An added Sn atom (bonded to 3 O at 2.07 to 2.28 Å; 0.8 Å into the amorphous InGa3Zn2O8 from the interface) at Sn on Ga's site with added H (charge 0; 1.1 Å into the amorphous InGa3Zn2O8 from the interface) in a stack of amorphous Al2O3 film on amorphous InGa3Zn2O8 was studied in HSE06 ΔSCF (remark: atoms' shifts narrowly missed their lab check; one small model of the interface), where its core-level Sn 3d5/2 binding energy (from the valence band maximum of amorphous InGa3Zn2O8, calibrated to one measured line) equals 483.81 eV.
A surface Sn atom (bonded to 5 O, and to N of the adsorbate; 1.9 Å below the adsorbate-free surface's top heavy atom) beside the adsorbed product of the step OH* + N2H4 → NHNH2* + H2O on hydroxylated rutile SnO2(110) (OH_t 4.7 nm⁻², OH_br 4.7 nm⁻²) (θ = 0.78 nm⁻²) was studied in HSE06 ΔSCF on r²SCAN+rVV10 geometries (remark: its lab check passed, but had no case like this; its calibration, in a metal, may not carry over; the product may have lower forms), where its core-level Sn 3d5/2 binding energy (from the vacuum level of the adsorbate-free surface, calibrated to one measured line) equals 492.22 eV.